Computed values

1. AlN, (Si<sub>Al</sub> + B<sub>Al</sub>) complex, charge 0, spin 1/2, about C1 symmetry, nucleus: Al with 4 N at 1.89 to 1.92 Å, 3.11 Å from the atom with the most spin: DD-PBE0 on HSE06 geometries quadrupole coupling constant C<sub>Q</sub>(²⁷Al) 2.06 MHz, net spin within the atom's Voronoi cell 0.014 electrons
2. theta-Al2O3 (space group C2/m), Hf on Al's site next to Si on Al's site, charge -1, spin 1/2, on the Al site with 4 O at a mean 1.77 Å and the Al site with 6 O at a mean 1.93 Å, about Cs symmetry, nucleus: Al with 6 O at 1.78 to 1.98 Å, 3.08 Å from the atom with the most spin, mean of 2 alike: DD-PBE0 on HSE06 geometries quadrupole coupling constant C<sub>Q</sub>(²⁷Al) -5.87 MHz, net spin within the atom's Voronoi cell 0.008 electrons